Simulation summary

| Compound | Symmetry | Method | Result |
|---|---|---|---|
| Ga2GeSe | I-42d | r²SCANh | cell volume per atom 23.6 Å³/atom |
| Hg1 Mo1 O4 | C2/c | Meep, on r²SCAN with the gap of HSE06 | flat-lens zone efficiency η under 532 nm illumination 48.5 % |